Computed values

clean (110) surface of GaAs, surface As atom (bonded to 3 Ga, and to Pt of the adsorbate; 0.2 Å below the adsorbate-free surface's top heavy atom) beside intact adsorbed Pt(MeCp)Me3, surface coverage 0.74 nm⁻² by r²SCAN on r²SCAN+rVV10 geometries (remark: partly dissociated, with a bond stretched by over 18%) → ground-state Bader charge of As -0.59 e, Q_Bader of As (final state, incl. core-hole charge) -0.68 e